Calculated properties

CrN<sub>5</sub>Sr<sub>5</sub> in C2/m
functional: r²SCAN
formation energy: -0.97 eV per atom

Pd<sub>5</sub>Sc<sub>4</sub>Ti in P4/mmm
functional: r²SCAN
shear modulus: 34.3 GPa
Young's modulus: 94.5 GPa
Poisson ratio: 0.38
density: 7.23 g/cm³
hydrostatic bulk modulus: 126 GPa
universal anisotropy index: 0.50

Hf<sub>4</sub>In<sub>5</sub>V<sub>2</sub> in P2/m
functional: r²SCAN
largest spin moment within a sphere: 1.71 μB

BBi<sub>2</sub>Zr<sub>6</sub> in P-62m
functional: r²SCAN
volume: 21.4 Å³ per atom

Br<sub>6</sub>CrCs<sub>3</sub> in P2<sub>1</sub>/c
functional: r2SCAN+U+rVV10
distance to the next valence band of its spin: 0.00 eV

UGa3 in Pm-3m
functional: r²SCAN
remark: metallic, and in good metals electrons carry most of the heat
bulk over shear modulus: 1.44
longitudinal sound speed: 4.30 km/s
transverse sound speed: 2.58 km/s
mean sound speed: 2.86 km/s
Debye temperature: 317 K
minimum lattice thermal conductivity: 0.73 W/(m K)
expt.: Debye temperature 288 K (Cu3Au type, calorimetric, at 0 K, compacted powder)

1212-type Ba<sub>2</sub>Cu<sub>2</sub>O<sub>7</sub>PrTl
functional: r2SCAN+U
remark: 4f levels left out
energy above hull: 0.0 meV/atom
density: 7.41 g/cm³
net moment without 4f moments: 0.00 μB per formula unit
formation energy with spin-orbit coupling: -2.073 eV/atom

Pt<sub>4</sub>Zn<sub>2</sub>Zr<sub>3</sub> in C2/m
functional: r²SCAN
formation energy: -0.92 eV per atom

Al<sub>4</sub>LaNi<sub>2</sub>Sc in Amm2
functional: r²SCAN
states at the Fermi level: 0.62 per eV per atom

Ag<sub>4</sub>Au<sub>2</sub>Mg in P1
functional: r²SCAN
resistivity times mean free path along worst axis: 13.2 ×10⁻¹⁶ Ω m²

MoSn<sub>3</sub>V<sub>12</sub> in Pmmm
functional: r²SCAN
electrons per atom (filled shells, V 3d): 4.0
band centre from the Fermi level (filled shells, V 3d): -1.44 eV
electrons per atom (filled shells, Mo 4d): 5.4
band centre from the Fermi level (filled shells, Mo 4d): -2.28 eV
electrons per atom (filled shells, Sn 5s): 1.3
band centre from the Fermi level (filled shells, Sn 5s): -8.57 eV

Mg3PtIn3Ge2 in P-62m
functional: r²SCAN
interband ε2 (3 eV): 22
interband ε2 (5 eV): 6.0